First-principles data

PET-MAD-S 1.6 (machine-learned potential) gives the (100) surface of Au3CuSn4 (C2/m) (10.8 Å film) a surface energy of 0.9 J/m². PBE+D3(BJ) predicts that hexagonal LiZnSb (10-10) (15.5 Å film) (remark: doubtful: it includes the strain energy of another functional's geometry) has a surface energy of 1.0 J/m². PBE gives monoclinic HfO2 (010) (10.3 Å film) (remark: doubtful: it includes the strain energy of another functional's geometry) a surface energy of 2.5 J/m². PBE+D3 predicts that the (100) surface of Sr2Ca2Bi2O (Imm2) (4.8 Å film) (remark: doubtful: it includes the strain energy of another functional's geometry) has a surface energy of 0.8 J/m². PBE gives B33 HfNi (001) (Cmcm) (8.1 Å film) a surface energy of 2.0 J/m². PET-OMat-S (machine-learned potential) gives monoclinic GeSi2N4 (010) (P21/m) (5.9 Å film) a surface energy of 2.3 J/m². PBEsol predicts that tetragonal CaFe2PAs (100) (I4mm) (7.7 Å film) has a surface energy of 1.9 J/m². r2SCAN gives the (100) surface of orthorhombic NiGe (Pnma) (13.5 Å film) (remark: doubtful: it includes the strain energy of another functional's geometry) a surface energy of 2.0 J/m². PBE gives rhombohedral PbCdSeTe (11-20) (R3m) (6.5 Å film) a surface energy of 0.2 J/m². PBE+D4 predicts that the (110) surface of β-SrSi2 (I41/amd) (7.9 Å film) (remark: doubtful: it includes the strain energy of another functional's geometry) has a surface energy of 0.9 J/m². SevenNet-l3i5 (machine-learned potential) gives trigonal TaSiC2 (11-20) (P3m1) (4.8 Å film) a surface energy of 1.7 J/m². PBE predicts that ullmannite NiSbS (001) (11.7 Å film) (remark: doubtful: it includes the strain energy of another functional's geometry) has a surface energy of 0.5 J/m². PBE gives the (001) surface of baddeleyite-type NbNO (P21/c) (5.1 Å film) (remark: doubtful: it includes the strain energy of another functional's geometry) a surface energy of 1.1 J/m². PET-OMat-S (machine-learned potential) predicts that rhombohedral CdZnSSe (11-20) (R3m) (6.0 Å film) has a surface energy of 0.3 J/m². LDA gives trigonal InGaAlAs3 (11-20) (P3m1) (8.2 Å film) (remark: doubtful: it includes the strain energy of another functional's geometry) a surface energy of 0.7 J/m². PBE predicts that monoclinic PtNiGeSi (100) (P21) (9.7 Å film) has a surface energy of 0.6 J/m². PBEsol gives monoclinic AlTaO4 (100) (C2/m) (17.4 Å film) a surface energy of 1.6 J/m². SevenNet-0 (machine-learned potential) gives the (11-20) surface of Mg2ZnO3 (P-3m1) (4.5 Å film) a surface energy of 2.1 J/m². r2SCAN+D3(BJ) predicts that a (001) slab of anhydrite (CaSO4) (3.5 Å film) (remark: doubtful: it includes the strain energy of another functional's geometry) has a surface energy of 0.6 J/m². MACE-MPA-0+D3(BJ) (machine-learned potential) predicts that the (11-20) surface of ScGaAlN3 (P3m1) (9.7 Å film) has a surface energy of 1.8 J/m². PBEsol gives orthorhombic HfTiO4 (100) (Pmn21) (7.8 Å film) a surface energy of 0.5 J/m². PET-OMAD-S (machine-learned potential) gives tetragonal SrAu2As2 (100) (P4/nmm) (4.5 Å film) a surface energy of 0.5 J/m². PBE predicts that monoclinic CoAuSe4 (010) (P21/c) (6.0 Å film) has a surface energy of 0.3 J/m². SevenNet-l3i5 (machine-learned potential) predicts that monoclinic Mg3Zn2O5 (100) (C2/m) (8.6 Å film) has a surface energy of 2.2 J/m².